Simulation summary

When Y2Ga7 [P-3m1] is calculated with DFT (r2SCAN), the Ga–Ga nearest-neighbor distance is 2.63 Å and the shortest Y–Ga distance is 3.11 Å.
We ran DFT (r2SCAN) on Mg8RhAg2 [C2/m] and found that its shortest Mg–Rh distance is 2.64 Å and its shortest Mg–Ag distance is 2.80 Å.
When Ag5BiS5 [C2/m] is calculated with DFT (r2SCAN), the shortest Ag–S distance is 2.46 Å and the shortest Bi–S distance is 2.65 Å.
We ran r2SCAN+rVV10 on C9H19AlN2 [Pmmn] and found that its shortest H–C distance is 1.08 Å, its shortest N–C distance is 1.33 Å and its shortest N–Al distance is 1.90 Å.
When CrSbSe [P2_1/c] is calculated with DFT (r2SCAN), the shortest Cr–Se distance is 2.56 Å and the shortest Sb–Se distance is 2.68 Å.
We ran DFT (r2SCAN) on Ba2Zn3AlGe4 [P-4m2] and found that its shortest Zn–Ge distance is 2.60 Å, its shortest Al–Ge distance is 2.66 Å and its shortest Ba–Zn distance is 3.45 Å.
We ran DFT (r2SCAN) on BaAu10Sn [Pmmm] and found that its Au–Au nearest-neighbor distance is 2.78 Å, its shortest Au–Sn distance is 2.94 Å and its shortest Ba–Au distance is 3.35 Å.
We ran r2SCAN+rVV10 on LiBa2LaTe4 [P2/m] and found that its shortest Li–Te distance is 3.19 Å, its shortest La–Te distance is 3.21 Å and its shortest Ba–Te distance is 3.45 Å.
When Bi2O3(SeO4) [P1] is calculated with DFT (r2SCAN), the shortest Se–O distance is 1.62 Å and the shortest Bi–O distance is 2.06 Å.
We ran DFT (r2SCAN) on Rb2CdPd3F12 [C2/m] and found that its shortest Pd–F distance is 1.93 Å, its shortest Cd–F distance is 2.21 Å and its shortest Rb–F distance is 3.04 Å.
We ran r2SCAN+rVV10 on Th(C2O4)2·4H2O [C2/c] and found that its shortest H–O distance is 0.97 Å, its shortest C–O distance is 1.24 Å and its shortest Th–O distance is 2.43 Å.
We ran DFT (r2SCAN) on SrZnIn2 [Cmcm] and found that its shortest Zn–In distance is 2.68 Å and its shortest Sr–Zn distance is 3.45 Å.